Computed values

Within r²SCAN, the recoil ejection of SO3 from the surface of monolayer of MoS2, then modified (S replaced by 2 O: 5.7 per nm²) (kick along the outward normal to the group SO3 as a whole with ligands that it shared with its neighbours, which has 1 S-O and 1 O-Mo bonds to the surface and whose S lies 0.71 Å below the highest atom, 1.40 nm² cell at 0 K) is found to have a pre-recoil S–O bond distance between the kicked species and the surface of 1.63 Å, a pre-recoil O–Mo bond distance between the kicked species and the surface of 2.09 Å, a mean r(S-O) in the group before the kick of 1.45 Å, a net Bader (AIM) charge on the group in the pre-recoil state of 0.02 e, a pre-recoil Bader charge QB of the S that receives the kick of 3.93 e and a mean Bader charge ⟨q_Mo⟩ of its bonding partners before the recoil of 1.48 e.